{"compound": "Zr₄Al₃", "space_group": "P6/mmm, #191", "system": "Zr_Al-V_Al pair", "method": "DFT (r2SCAN)", "remark": "this method missed its lab check on diffusion in compounds; uses lower magnetic states in which it wasn't relaxed", "migration barrier perpendicular to the c axis [eV]": 2.16, "E_a for diffusion in the a–b plane, formation energy included, stoichiometric material at 300 °C [eV]": 4.93, "basal-plane migration barrier relative to the lowest metastable state on the path [eV]": 1.29}
{"compound": "amorphous InGaZnO₄ with a low mass density of 5.53 g cm⁻³", "system": "O atom (bonded to 1 In, 1 Ga and 1 Zn; 3.04 Å from the defect) at an O vacancy holding two H (charge +2; as one H on metal and a hydroxyl; the missing O was bonded to 2 In and 1 Zn; nearest metals In at 2.1 Å, In at 2.1 Å, Zn at 2.6 Å, Zn at 3.6 Å and Zn at 3.6 Å)", "method": "DFT (r2SCAN)", "remark": "not checked against measurements; a learned potential made the glass; without the cell's charged background, about 0.2 eV higher per unit of positive charge; with the core hole its sign may differ", "O 1s binding energy shift in the initial-state approximation, relative to the O mean in the pristine film [eV]": 0.62, "change in the atom's initial-state O 1s binding energy on introducing the defect [eV]": 0.22}
{"compound": "gas-phase reaction NH2CH2CH2NH2 → 2 CH2NH2", "method": "ωB97M(2)//PBE0-D3(BJ)", "remark": "not checked against measurements", "molar reaction enthalpy at 298 K [kJ mol⁻¹]": 318.6}
{"compound": "gas-phase electron-impact dissociative ionization e + CCl₂ → CCl⁺ + Cl + 2e", "method": "PBE0-D3(BJ)//ωB97X-D3(BJ)", "thermochemical reaction threshold ΔE(0 K) [eV]": 12.43}
{"compound": "cation-codoped polar orthorhombic Hf₀.₅Zr₀.₅O₂ containing Al (12.5% of cation sites) and Nb (12.5% of cation sites)", "system": "stress-free, one quasi-random Hf12Zr12Al4Nb4O64 cell, single domain, axis 1 the long one and 3 along the polarization as counted from fluorite", "method": "DFT (PBEsol)", "remark": "not checked against measurements", "elastic stiffness C44 [GPa]": 69, "elastic stiffness C55 [GPa]": 49, "elastic stiffness C66 [GPa]": 91}
{"compound": "B2H6 adsorbed on β-Si3N4(0001) with 6.0 NH2 and 6.0 NH per nm²", "system": "coverage 0.67 per nm², intact", "method": "RPBE-D3//r²SCAN+rVV10", "remark": "not checked against measurements", "binding energy to the surface (negative if bound) [eV]": -0.34}
{"compound": "Σ17 (410)[001] symmetric tilt grain boundary in diamond-structure silicon", "method": "DFT (r2SCAN)", "radius of the largest empty sphere, measured to the nearest atom center [Å]": 2.57}
{"compound": "CH₃NH₂ on the (0001) surface of ruthenium", "method": "rev-vdW-DF2", "shortest adsorbate-to-substrate N–Ru bond distance [Å]": 2.21, "carbon–hydrogen bond length in the adsorbate [Å]": 1.10, "carbon–nitrogen bond length in the adsorbate [Å]": 1.48, "nitrogen–hydrogen bond length in the adsorbate [Å]": 1.03}
{"compound": "vacant O site with 2 N occupying 2 adjacent O sites, near the amorphous Al₂O₃/amorphous InGaZnO₄ interface", "system": "2.4 Å into the amorphous InGaZnO4 from interface 1", "method": "hybrid DFT (HSE06)", "remark": "one site in one model; the glass itself may hold the carrier; a nearby site is lower; a lower state of another sort isn't counted; the defect moves or rebonds away from this site; includes a wider rearrangement of the stack; this method missed its lab check", "(+4/+3) charge transition level above the VBM of amorphous InGaZnO₄ [eV]": 2.26, "(+4/0) charge transition level above the VBM of amorphous InGaZnO₄ [eV]": 2.32, "(+3/0) charge transition level above the VBM of amorphous InGaZnO₄ [eV]": 2.33}
{"compound": "the gas-phase dissociative electron attachment e⁻ + ZrCl3(OEt) → ZrCl2(OEt)⁻ + Cl", "method": "PBE0-D3(BJ)//ωB97X-D3(BJ)", "remark": "not checked against measurements", "thermochemical reaction threshold ΔE(0 K) [eV]": 4.18}
{"compound": "Ce on the Hf sublattice at the 180° domain boundary on (010) in polar orthorhombic HfO₂ (Pca2_1, No. 29)", "system": "with the tetragonal pattern kept and the polar layers in register, charge 0, defect at (0, 0, 0) of the non-polar parent's cell, one defect per 53 Å² of wall, wall moving with oxygen staying in its cation tetrahedron", "method": "PBEsol on r²SCAN+rVV10 geometries", "remark": "not checked against measurements", "easier-direction activation barrier for a domain-wall step across the defect [eV]": 0.022, "E_b (wall step through the defect, harder direction) [eV]": 0.297, "overall DW propagation barrier across the defect site (easier direction) [eV]": 0.486, "overall activation energy for the domain wall to cross the defect, harder direction [eV]": 0.509, "total barrier to moving the same area of domain wall with no defect present [eV]": 0.234}
{"compound": "amorphous SiO2 with 4.1 OH per nm²", "system": "N atom (in C8H25MoN4; bonded to H, 2 C and Mo) of reacted Mo(NMe2)4 (turned into C8H25MoN4 (with H from the slab, on O)), coverage 0.69 per nm²", "method": "r²SCAN on r²SCAN+rVV10 geometries", "remark": "one small patch, and a learned potential made the glass; the surface is metastable, as it has a lower form; other products may be lower", "ground-state QTAIM charge of N [e]": -1.17, "net Bader charge of the core-ionized nitrogen atom, core-hole charge included [e]": -1.18, "extra electrons in the adsorbate's Bader volumes with the core hole relative to the ground state (overestimate of charge transfer)": 0.06}
{"compound": "Al₈Mo₃", "space_group": "C2/m, #12", "system": "Mo antisite on the Al site, the 4i Al site whose nearest neighbor is Al at 2.68 Å, cell with β = 101°", "method": "PBEsol + defect scattering theory", "remark": "not checked against measurements; only the initial slope, as a whole at.% may add far less; may not be converged with the cell's size", "direction-averaged residual resistivity per atomic percent in the dilute limit [μΩ cm per at.%]": 5720}
{"compound": "NH₂OH + SiF(NH₂)₂(NHSiH₃) reaction yielding SiF(NH₂)₂(ONH₂) + SiH₃(NH₂) in water", "system": "undissociated molecules at 1 mol/L in pure water, no explicit solvent", "method": "ωB97M-V/C-PCM//B3LYP-D4", "remark": "checked against only a few measurements", "reaction Gibbs energy Δ_rG at 25 °C [kJ mol⁻¹]": -26.7}
{"compound": "solid Zn(hmds)2", "system": "molecular crystal, space group P21/c, 4 formula units per primitive cell", "method": "r²SCAN-D4//rev-vdW-DF2", "remark": "the same calculation in rev-vdW-DF2 missed its lab check on differences between like compounds; melting and decomposition are ignored; this method overstates metal-organics' vapor pressures, on average over tenfold; a very soft mode may overstate the entropy and pressure", "log10(p_vap/Pa) at 25 °C": 1.5, "log10(p_vap/Pa) at 75 °C": 4.0, "log10(p_vap/Pa) at 125 °C": 5.8, "sublimation temperature at 1 Torr vapor pressure [K]": 309}
{"compound": "the reaction Rh(CH2CHCH2)(CO)2* + O* → Rh(CH2CHCH)(CO)2* + OH* on Rh(211)", "method": "r²SCAN+rVV10//rev-vdW-DF2", "remark": "this method puts whole depositions too far uphill; the slab's lower magnetic state isn't used", "reaction energy E_rxn, non-interacting separate adsorbates [eV]": -0.27}